Simulation summary

* the aqueous conversion of [Ta(C2H6O7P2)(OH)3(H2O)] (octahedral, singlet, ligand bound by 2 phosphoryl O, protonated at alcohol O and phosphoryl O ×2) to [Ta(C2H6O7P2)(OH)3(H2O)2] (octahedral, singlet, ligand bound by 1 phosphoryl O, protonated at alcohol O and phosphoryl O ×2), balanced by liquid water; ligand, in any protonation state: 1-hydroxyethane-1,1-diphosphonate: LC-ωPBE-D3(BJ)/SMD//B3LYP-D4 with no outer waters (remark: not checked against measurements) standard ΔG at 25 °C 28.5 kJ/mol
* the aqueous conversion of [Sr(C2O4)(H2O)6] (square antiprismatic, singlet, ligand bound by 2 carboxyl O) to [Sr(C2O4)(H2O)6] (capped octahedral, singlet, ligand bound by 1 carboxyl O), ligand, in any protonation state: oxalate: r2SCAN-D4/SMD//B3LYP-D4 with no outer waters (remark: not checked against measurements) standard ΔG at 25 °C 7.3 kJ/mol
* aqueous conversion of [Te(C6H5O7)(OH)4]⁻ (octahedral, singlet, ligand bound by 1 alcohol O and 1 carboxyl O, protonated at carboxyl O) to [TeO(C6H6O7)(OH)3]⁻ (octahedral, singlet, ligand bound by 1 alcohol O and 1 carboxyl O, protonated at carboxyl O ×2), balanced by liquid water; ligand, in any protonation state: citrate: ωB97M-V/SMD//B3LYP-D4 with no outer waters (remark: not checked against measurements) standard ΔG at 25 °C 1.4 kJ/mol
* aqueous conversion of [Zn(NH3)(OH)(H2O)3]⁺ (trigonal bipyramidal, singlet) to [Zn(NH3)(OH)(H2O)2]⁺ (tetrahedral, singlet), reaction balanced with liquid water: PBE0-D3(BJ)/SMD//B3LYP-D4 with no outer waters (remark: not checked against measurements) standard ΔG at 25 °C -4.6 kJ/mol
* aqueous conversion of [MoF2(OH)3(H2O)]⁻ (distorted octahedral, triplet) to [MoOF2(OH)(H2O)]⁻ (trigonal bipyramidal, singlet), reaction balanced with liquid water: r2SCAN-D4/SMD//B3LYP-D4 with no outer waters (remark: not checked against measurements) standard ΔG at 25 °C 64.2 kJ/mol
* aqueous conversion of [CoCl2(OH)(H2O)2]⁻ (trigonal bipyramidal, quartet) to [CoCl2(OH)(H2O)]⁻ (tetrahedral, quartet), reaction balanced with liquid water: ωB97M-V/SMD//B3LYP-D4 with no outer waters (remark: not checked against measurements) standard ΔG at 25 °C -13.3 kJ/mol
* aqueous conversion of [Ta(O2)2(OH)(H2O)3] (distorted dodecahedral, singlet, ligand bound by 4 O) to [Ta(O2)2(OH)(H2O)2] (pentagonal bipyramidal, singlet, ligand bound by 4 O), balanced by liquid water; ligand, in any protonation state: peroxide: ωB97M-V/SMD//B3LYP-D4 with no outer waters (remark: not checked against measurements) standard ΔG at 25 °C -0.4 kJ/mol
* aqueous conversion of [Hf(C3H2O4)(OH)3(H2O)]⁻ (distorted octahedral, singlet, ligand bound by 2 carboxyl O) to [Hf(C3H2O4)(OH)3]⁻ (trigonal bipyramidal, singlet, ligand bound by 2 carboxyl O), balanced by liquid water; ligand, in any protonation state: malonate: r2SCAN-D4/SMD//B3LYP-D4 with no outer waters (remark: not checked against measurements) standard ΔG at 25 °C 18.5 kJ/mol
* aqueous conversion of [Pb(HO2)(H2O)4]⁺ (roughly square pyramidal, singlet, ligand bound by 1 O, protonated at O) to [Pb(HO2)(H2O)3]⁺ (seesaw, singlet, ligand bound by 1 O, protonated at O), balanced by liquid water; ligand, in any protonation state: peroxide: ωB97M-V/SMD//B3LYP-D4 with no outer waters (remark: not checked against measurements) standard ΔG at 25 °C -9.0 kJ/mol
* aqueous conversion of [Ce(NH2OH)(H2O)7]³⁺ (dodecahedral, doublet, ligand bound by 1 O on N, protonated at amine N) to [Ce(NH2OH)(H2O)8]³⁺ (capped square antiprismatic, doublet, ligand bound by 1 O on N, protonated at amine N), balanced by liquid water; ligand, in any protonation state: hydroxylamine: r2SCAN-D4/SMD//B3LYP-D4 with no outer waters (remark: not checked against measurements; Ce's f orbital was held fixed, which can move it by several kJ/mol) standard ΔG at 25 °C -4.9 kJ/mol
* aqueous conversion of [WO2(OH)2(H2O)2] (distorted octahedral, singlet) to [WO2(OH)2] (tetrahedral, singlet), reaction balanced with liquid water: PBE0-D3(BJ)/SMD//B3LYP-D4 with no outer waters (remark: not checked against measurements) standard ΔG at 25 °C -4.5 kJ/mol
* aqueous conversion of [Ag(NO3)(H2O)3] (distorted tetrahedral, singlet, ligand bound by 1 O) to [Ag(NO3)(H2O)] (linear, singlet, ligand bound by 1 O), balanced by liquid water; ligand, in any protonation state: nitrate: PBE0-D3(BJ)/SMD//B3LYP-D4 with no outer waters (remark: not checked against measurements) standard ΔG at 25 °C -8.1 kJ/mol